Computed values

## CrF₃ (space group R3̄c, No. 167)
BEEF-vdW results
unit-cell edge length a: 5.088 Å
c lattice constant: 13.446 Å
measured: a = 4.98, c = 13.22 Å (trigonal)